Computed values

According to r²SCAN, Al has a density of states within about 0.2 eV of the Fermi energy of 0.357 states/eV per atom and a ⟨v_F⟩ of 15.34 10⁵ m/s.
At the GGA-PBE level, a (111) film of Sc3Al (about 10 Å thick, with Zr for the outermost Sc) shows a density of states within about 0.2 eV of the Fermi energy of 1.289 states/eV per atom.
According to r²SCAN, C3 Ge5 Si2 (R3m) has a density of states within about 0.2 eV of the Fermi energy of 0.160 states/eV per atom.
At the GGA-PBE level, Al1 Ge1 Y1 (Cmcm) shows a density of states within about 0.2 eV of the Fermi energy of 0.260 states/eV per atom.
At the PBE+D3(BJ) level, a sheet of ZrMoSe4 (Cm) (1 layer) shows a density of states within about 0.2 eV of the Fermi energy of 0.562 states/eV per atom.
According to r2SCAN+rVV10, a sheet of TaMoSe4 (Cm) (2 layers) has a density of states within about 0.2 eV of the Fermi energy of 0.522 states/eV per atom.
According to PW91, C1 N1 Zr2 (R-3m) has a density of states within about 0.2 eV of the Fermi energy of 0.259 states/eV per atom and a ⟨v_F⟩ of 7.990 10⁵ m/s.
At the GGA-PBEsol level, VO2(R) shows a density of states within about 0.2 eV of the Fermi energy of 0.517 states/eV per atom, a DOS spin polarization near E_F of 91.00 % and a maximum local spin moment of 1.031 μB.